DFT results

Within r2SCAN on HSE06 geometries, a $\mathrm{Al_{Ti}}$-$\mathrm{V_{O}}$ pair in rutile titania (charge 0, spin 1/2, about C1 symmetry, nucleus: Ti with 6 O at 1.91 to 2.01 Å, 3.54 Å from the atom with the most spin) (remark: not checked against measurements) is found to have a ⁴⁷Ti quadrupolar coupling constant of 14.1 MHz.